We ran harmonic transition-state theory on RPBE//rev-vdW-DF2 on the decomposition of surface-bound NH$_3$ to surface-bound NH$_2$ and H on Rh(111) with 2.0 coadsorbed CH$_2$CHCH$_2$ per nm² (supercell area of 1.01 nm²) and found that its log10 of the forward rate constant in s⁻¹ (200 °C) is 0.6, its log10 of the forward rate constant in s⁻¹ (300 °C) is 2.7, its log10 of the forward rate constant in s⁻¹ (400 °C) is 4.3, its log10 of the backward rate constant in s⁻¹ (300 °C, per site at unit coverages) is 4.3 and its log10 of the reaction probability per collision from the gas (300 °C, if the layer doesn't block it) is -10.4.

We ran harmonic transition-state theory on rev-vdW-DF2 on the reaction Ru(cod)(CO)2* → Ru(CO)2* + cod* on Ru(0001) (cod: 1,5-cyclooctadiene) (remark: this method missed its lab check on barriers; a much lower path may exist; DFT didn't follow the whole path; the saddle is mainly another motion than the bond's breaking) and found that its log10 of the forward rate constant in s⁻¹ (200 °C) is -4.8, its log10 of the forward rate constant in s⁻¹ (300 °C) is -1.4, its log10 of the forward rate constant in s⁻¹ (400 °C) is 1.0 and its log10 of the backward rate constant in s⁻¹ (300 °C, per site at unit coverages) is -2.9.

When CH$_3$NH$_2$* dissociation to CH$_3$NH* + H* on the IrAl(110) surface exposing both Al and Ir is calculated with harmonic transition-state theory on r2SCAN+rVV10//rev-vdW-DF2 (remark: the same calculation in rev-vdW-DF2 missed its lab check on barriers), the log10 of the forward rate constant in s⁻¹ (200 °C) is 2.7, the log10 of the forward rate constant in s⁻¹ (300 °C) is 4.6, the log10 of the forward rate constant in s⁻¹ (400 °C) is 5.9, the log10 of the backward rate constant in s⁻¹ (300 °C, per site at unit coverages) is 2.1 and the log10 of the reaction probability per collision from the gas (300 °C) is -1.5.

We ran harmonic transition-state theory on optB88-vdW//rev-vdW-DF2 on dissociation of adsorbed SiH$_4$ into adsorbed SiH$_3$ and an adsorbed H atom on Si-terminated MnP-type RhSi(011) (axes b < a < c) (remark: the same calculation in rev-vdW-DF2 missed its lab check on barriers) and found that its log10 of the forward rate constant in s⁻¹ (200 °C) is 12.5, its log10 of the forward rate constant in s⁻¹ (300 °C) is 12.6, its log10 of the forward rate constant in s⁻¹ (400 °C) is 12.7, its log10 of the backward rate constant in s⁻¹ (300 °C, per site at unit coverages) is 4.9 and its log10 of the reaction probability per collision from the gas (300 °C) is -0.1.

We ran harmonic transition-state theory on optB88-vdW//rev-vdW-DF2 on CH$_3$N(CH$_2$)CH$_3$* dissociation to CH$_3$N(CH$_2$)CH$_2$* + H* on the RhAl(110) surface exposing both Al and Rh (remark: the same calculation in rev-vdW-DF2 missed its lab check on barriers) and found that its log10 of the forward rate constant in s⁻¹ (200 °C) is 4.8, its log10 of the forward rate constant in s⁻¹ (300 °C) is 6.2, its log10 of the forward rate constant in s⁻¹ (400 °C) is 7.1 and its log10 of the backward rate constant in s⁻¹ (300 °C, per site at unit coverages) is 5.9.

We ran harmonic transition-state theory on rev-vdW-DF2 on the reaction Ir(cyclo[CCH2CH2CHCHCH2CH2CH])(MeCp)* → Ir(MeCp)* + cyclo[CCH2CH2CHCHCH2CH2CH]* on Ir(111) precovered with 5.0 O per nm² (supercell area of 1.61 nm²) (remark: this method missed its lab check on clean surfaces' barriers; only an estimate, as no saddle converged) and found that its log10 of the forward rate constant in s⁻¹ (200 °C) is -8.6, its log10 of the forward rate constant in s⁻¹ (300 °C) is -4.7, its log10 of the forward rate constant in s⁻¹ (400 °C) is -2.1 and its log10 of the backward rate constant in s⁻¹ (300 °C, per site at unit coverages) is -9.2.

We ran harmonic transition-state theory on r2SCAN+rVV10//rev-vdW-DF2 on the reaction Ti(NH3)(Cp)* → Ti(Cp)* + NH3* on N/Ti-terminated TiN(100) (remark: the same calculation in rev-vdW-DF2 missed its lab check on barriers; the saddle has no imaginary mode on a rigid slab) and found that its log10 of the forward rate constant in s⁻¹ (200 °C) is 8.4, its log10 of the forward rate constant in s⁻¹ (300 °C) is 9.2, its log10 of the forward rate constant in s⁻¹ (400 °C) is 9.8 and its log10 of the backward rate constant in s⁻¹ (300 °C, per site at unit coverages) is 9.2.

When Mo(NH$_3$)F$_3$* → Mo(NH$_2$)(HF)F$_2$* on the Mo/N-terminated β-Mo$_2$N(001) surface is calculated with harmonic transition-state theory on r2SCAN+rVV10//rev-vdW-DF2 (remark: the same calculation in rev-vdW-DF2 missed its lab check on barriers), the log10 of the forward rate constant in s⁻¹ (200 °C) is 0.6, the log10 of the forward rate constant in s⁻¹ (300 °C) is 2.6, the log10 of the forward rate constant in s⁻¹ (400 °C) is 3.9 and the log10 of the backward rate constant in s⁻¹ (300 °C) is 11.6.

We ran harmonic transition-state theory on optB88-vdW//rev-vdW-DF2 on SiCl$_3$* dissociation to SiCl$_2$* + Cl* on the CoSi$_2$(110) surface exposing both Co and Si (remark: the same calculation in rev-vdW-DF2 missed its lab check on barriers) and found that its log10 of the forward rate constant in s⁻¹ (200 °C) is 10.6, its log10 of the forward rate constant in s⁻¹ (300 °C) is 11.0, its log10 of the forward rate constant in s⁻¹ (400 °C) is 11.2 and its log10 of the backward rate constant in s⁻¹ (300 °C, per site at unit coverages) is 10.9.

When Ta(NH)Cl$_2$* dissociation to TaNCl$_2$* + H* over ε-TaN(10$\bar{1}$1) with N termination is calculated with harmonic transition-state theory on optB88-vdW//rev-vdW-DF2 (remark: the same calculation in rev-vdW-DF2 missed its lab check on barriers; the barrier may be far too high, as the path may not begin at the reactant's lowest pose), the log10 of the forward rate constant in s⁻¹ (200 °C) is 2.6, the log10 of the forward rate constant in s⁻¹ (300 °C) is 4.4, the log10 of the forward rate constant in s⁻¹ (400 °C) is 5.7 and the log10 of the backward rate constant in s⁻¹ (300 °C, per site at unit coverages) is -2.6.

We ran harmonic transition-state theory on optB88-vdW//rev-vdW-DF2 on the reaction Ni(CH2CHCH2)(Cp)* → Ni(cyclo[CCHCHCHCH])(CH2CHCH2)* + H* on Al/Ni-terminated NiAl(110) precovered with 3.2 I per nm² (supercell area of 0.94 nm²) (remark: the same calculation in rev-vdW-DF2 missed its lab check on clean surfaces' barriers) and found that its log10 of the forward rate constant in s⁻¹ (200 °C) is 3.0, its log10 of the forward rate constant in s⁻¹ (300 °C) is 4.6, its log10 of the forward rate constant in s⁻¹ (400 °C) is 5.7 and its log10 of the reaction probability per collision from the gas (300 °C, if the layer doesn't block it) is -5.2.

We ran harmonic transition-state theory on rev-vdW-DF2 on SiH$_3$OH* → SiH$_2$OH* + H* on Mo(111) (remark: this method missed its lab check on barriers; it probably has a faster way to split) and found that its log10 of the forward rate constant in s⁻¹ (200 °C) is 12.9, its log10 of the forward rate constant in s⁻¹ (300 °C) is 12.9, its log10 of the forward rate constant in s⁻¹ (400 °C) is 12.9, its log10 of the backward rate constant in s⁻¹ (300 °C, per site at unit coverages) is 0.4 and its log10 of the reaction probability per collision from the gas (300 °C) is 0.0.

When CHCHCHCH(ads) → CHCHCHC(ads) + H(ads) on Si-terminated C54-phase TiSi$_2$(111) is calculated with harmonic transition-state theory on rev-vdW-DF2 (remark: this method missed its lab check on barriers), the log10 of the forward rate constant in s⁻¹ (200 °C) is 4.1, the log10 of the forward rate constant in s⁻¹ (300 °C) is 5.7 and the log10 of the forward rate constant in s⁻¹ (400 °C) is 6.8.

When SiH$_3$Cl* → SiH$_2$Cl* + H* on Cu(111) is calculated with harmonic transition-state theory on optB88-vdW//rev-vdW-DF2 (remark: the same calculation in rev-vdW-DF2 missed its lab check on barriers), the log10 of the forward rate constant in s⁻¹ (200 °C) is 13.0, the log10 of the forward rate constant in s⁻¹ (300 °C) is 13.0, the log10 of the forward rate constant in s⁻¹ (400 °C) is 13.0, the log10 of the backward rate constant in s⁻¹ (300 °C, per site at unit coverages) is 9.0 and the log10 of the reaction probability per collision from the gas (300 °C) is -0.8.

When the reaction Al(C2H5)2(acac)* → Al(C2H5)(acac)* + C2H5* on Al/Sc-terminated Al3Sc(111) (acac: acetylacetonate) is calculated with harmonic transition-state theory on optB88-vdW//rev-vdW-DF2 (remark: the same calculation in rev-vdW-DF2 missed its lab check on barriers), the log10 of the forward rate constant in s⁻¹ (200 °C) is 1.7, the log10 of the forward rate constant in s⁻¹ (300 °C) is 3.7, the log10 of the forward rate constant in s⁻¹ (400 °C) is 5.1, the log10 of the backward rate constant in s⁻¹ (300 °C, per site at unit coverages) is 2.1 and the log10 of the reaction probability per collision from the gas (300 °C) is -2.8.

We ran harmonic transition-state theory on optB88-vdW//rev-vdW-DF2 on CH$_2$CH* → CH$_2$C* + H* on the Al-terminated Al$_3$Ta(110) surface (remark: the same calculation in rev-vdW-DF2 missed its lab check on barriers) and found that its log10 of the forward rate constant in s⁻¹ (200 °C) is 5.5, its log10 of the forward rate constant in s⁻¹ (300 °C) is 6.8, its log10 of the forward rate constant in s⁻¹ (400 °C) is 7.6 and its log10 of the backward rate constant in s⁻¹ (300 °C, per site at unit coverages) is 9.3.

We ran harmonic transition-state theory on r2SCAN+rVV10//rev-vdW-DF2 on the reaction SiI2* → SiI* + I* on Si-terminated tetragonal WSi2(112) (remark: the same calculation in rev-vdW-DF2 missed its lab check on barriers; a pose with a barely broken bond is lower; the saddle is mainly another motion than the bond's breaking) and found that its log10 of the forward rate constant in s⁻¹ (200 °C) is 11.2, its log10 of the forward rate constant in s⁻¹ (300 °C) is 11.4 and its log10 of the forward rate constant in s⁻¹ (400 °C) is 11.5.

When SiH$_2$I* → SiHI* + H* on the Si-terminated NiSi$_2$(111) surface is calculated with harmonic transition-state theory on rev-vdW-DF2 (remark: this method missed its lab check on barriers), the log10 of the forward rate constant in s⁻¹ (200 °C) is 5.3, the log10 of the forward rate constant in s⁻¹ (300 °C) is 6.5, the log10 of the forward rate constant in s⁻¹ (400 °C) is 7.3 and the log10 of the backward rate constant in s⁻¹ (300 °C, per site at unit coverages) is 7.4.

When dissociation of adsorbed TiF into adsorbed Ti and adsorbed F on Si/Ti-terminated Ti$_5$Si$_3$(0001) is calculated with harmonic transition-state theory on r2SCAN+rVV10//rev-vdW-DF2 (remark: the same calculation in rev-vdW-DF2 missed its lab check on barriers; run without spin, with rev-vdW-DF2's change with spin added), the log10 of the forward rate constant in s⁻¹ (200 °C) is 4.3, the log10 of the forward rate constant in s⁻¹ (300 °C) is 5.8 and the log10 of the forward rate constant in s⁻¹ (400 °C) is 6.9.

When the SiFCH$_3$* → CH$_3$* + SiF* step on the Si-terminated IrSi(011) surface, indexed with b < a < c is calculated with harmonic transition-state theory on optB88-vdW//rev-vdW-DF2 (remark: the same calculation in rev-vdW-DF2 missed its lab check on barriers), the log10 of the forward rate constant in s⁻¹ (200 °C) is 2.7, the log10 of the forward rate constant in s⁻¹ (300 °C) is 4.5, the log10 of the forward rate constant in s⁻¹ (400 °C) is 5.7 and the log10 of the backward rate constant in s⁻¹ (300 °C, per site at unit coverages) is 5.6.

When the decomposition of adsorbed (CH$_3$)$_3$CN to adsorbed CH$_3$C(CH$_2$)(CH$_3$)N and adsorbed H on silicon-terminated tetragonal MoSi$_2$(112) with 16.9 extra silicon atoms preadsorbed per square nanometer (supercell area of 1.24 nm²) is calculated with harmonic transition-state theory on RPBE//rev-vdW-DF2 (remark: the surface itself rearranges; the layer rearranges into a lower form than its reference; the layer has a lower arrangement that the search missed; counts from the reactant's rearranged layer), the log10 of the forward rate constant in s⁻¹ (200 °C) is -10.8, the log10 of the forward rate constant in s⁻¹ (300 °C) is -6.7, the log10 of the forward rate constant in s⁻¹ (400 °C) is -3.9 and the log10 of the backward rate constant in s⁻¹ (300 °C, per site at unit coverages) is -10.9.

When the reaction Cu(CH3)* → Cu* + CH3* on Al-terminated θ-CuAl2(001) is calculated with harmonic transition-state theory on RPBE//rev-vdW-DF2 (remark: the saddle has no imaginary mode on a rigid slab), the log10 of the forward rate constant in s⁻¹ (200 °C) is 6.3, the log10 of the forward rate constant in s⁻¹ (300 °C) is 7.2 and the log10 of the forward rate constant in s⁻¹ (400 °C) is 7.8.

When the surface reaction CN* → C* + N* over the Si-terminated (10$\bar{1}$2) plane of NbSi$_2$ is calculated with harmonic transition-state theory on r2SCAN+rVV10//rev-vdW-DF2 (remark: the same calculation in rev-vdW-DF2 missed its lab check on barriers; the surface itself rearranges; a much lower path may exist), the log10 of the forward rate constant in s⁻¹ (200 °C) is -2.8, the log10 of the forward rate constant in s⁻¹ (300 °C) is 0.0, the log10 of the forward rate constant in s⁻¹ (400 °C) is 2.0 and the log10 of the backward rate constant in s⁻¹ (300 °C, per site at unit coverages) is -4.4.

We ran harmonic transition-state theory on r2SCAN+rVV10//rev-vdW-DF2 on breakdown of CNH$_2$ already adsorbed on Al-terminated Al$_3$Ti(110) into NH$_2$* and adsorbed C (remark: the same calculation in rev-vdW-DF2 missed its lab check on barriers) and found that its log10 of the forward rate constant in s⁻¹ (200 °C) is 3.3, its log10 of the forward rate constant in s⁻¹ (300 °C) is 5.1 and its log10 of the forward rate constant in s⁻¹ (400 °C) is 6.4.